{"compound": "ordered Cs0.2K0.4Rb0.4F", "space_group": "C2/m", "method": "PBEsol+D3(BJ)", "E_mix (ref. CsRb4F5 and CsK4F5, both C2/m) [meV/atom]": 2.416}